- Ti in P63/mmc, Bi on Ti's site at the top of the slip by 1/3[-12-10] on (10-10): DFT-r2SCAN (remark: this method probably overstates the magnetism) nearest-neighbor distance of Bi on the site nearest the fault plane 2.849 Å, shortest interatomic distance to Bi at a site far from the fault 2.93 Å